ZnTe [F-43m], +3.6% shear strain between [110] and [001]; PBEsol+D3(BJ); electron effective mass m*: 0.09 m_0 [experiment: unstrained ZnTe (cubic, F-43m): electron mass = 0.122 m_e]